Simulation summary

We ran DFT (PBE) on Al₃Pd₂Ca (P6/mmm) and found that its density ρ is 5.06 g/cm³, its decomposition energy ΔEd (compound minus competing phases) is 41 meV per atom, its cohesive energy Ec is 4.00 eV/atom and its DOS at the Fermi level is 0.55 per eV per atom.
When InNaO₂ (R-3m) is calculated with the Bethe-Salpeter equation (on r²SCAN's bands), the lowest singlet exciton binding energy from the Bethe–Salpeter equation is 0.349 eV, the energy of the first bright exciton relative to the lowest singlet exciton is 335 meV and the exciton singlet–triplet splitting is 39.9 meV.
We ran DFT (r2SCAN) on SrNi2Ge (P63/mmc) and found that its density ρ is 6.06 g/cm³, its decomposition energy ΔEd (compound minus competing phases) is 2 meV per atom, its cohesive energy Ec is 4.16 eV/atom and its DOS at the Fermi level is 0.55 per eV per atom.
We ran r²SCAN+rVV10 on HgLi₂OBr₂ (Cmc2₁) and found that its hydrostatic piezoelectric coefficient dh is 5.8 pC/N, its minimum principal piezoelectric strain coefficient for a field along the polar axis is -11.5 pC/N, its largest shear component of the piezoelectric tensor dij is 20.7 pC/N and its maximum thickness-shear electromechanical coupling coefficient k² is 6.2 %.